| Formula | Case | Method | Remark | Initial-state ΔBE(O 1s) vs. the O mean in the defect-free film [eV] |
|---|---|---|---|---|
| InGaZnO<sub>4</sub> (amorphous, low density, 5.53 g/cm³) | O atom (neighbours Ga at 1.91 Å (which has 5 O), Zn at 2.01 Å (4 O), Zn at 2.03 Å (4 O), Zn at 2.19 Å (5 O)), pristine, quenched model 5 | r2SCAN | not checked against measurements; a learned potential made the glass | 0.36 |